{"formula": "monoclinic antimony phosphide", "sg": "C2/m, monoclinic", "xc": "r²SCAN+rVV10", "remark": "metallic, and in good metals electrons carry most of the heat", "bulk over shear modulus": 1.74, "longitudinal sound speed [km/s]": 3.62, "transverse sound speed [km/s]": 2.07, "mean sound speed [km/s]": 2.30, "Debye temperature [K]": 228, "minimum lattice thermal conductivity [W/(m K)]": 0.48}
{"formula": "cubic Hf1 Ru2 V1", "sg": "Fm3̄m, cubic", "xc": "DFT (r2SCAN)", "net moment [μB per atom]": 0.0}
{"formula": "tetragonal Ag4 Hf1 Te4", "sg": "I4̄2m, tetragonal", "xc": "r²SCAN+rVV10 shifted to the HSE06 gap", "computed onset above band gap [eV]": 0.22, "onset of direct absorption at 10 per μm [eV]": 2.84, "direct absorption at 589 nm [per μm]": 0.00, "efficiency of an ideal solar cell 0.5 μm thick by direct absorption [%]": 10.5}
{"formula": "orthorhombic Al1 Cu1", "sg": "Pnma, orthorhombic", "xc": "DFT (r2SCAN)", "mean Bader basin volume (Cu) [Å³]": 18.4, "mean Bader basin volume (Al) [Å³]": 8.2}